Calculated properties

## CH3CHC(O)CHCCHC(ads) → CH2CHC(O)CHCCHC(ads) + H(ads) on the Ru(0001) surface
harmonic transition-state theory on optB88-vdW//rev-vdW-DF2 results
remark: the same calculation in rev-vdW-DF2 missed its lab check on barriers
lg(k_fwd/s⁻¹) at 200 °C: 9.5
lg(k_fwd/s⁻¹) at 300 °C: 10.1
lg(k_fwd/s⁻¹) at 400 °C: 10.5
log10(k_rev/s⁻¹) at 300 °C, per site at unit coverages: 5.9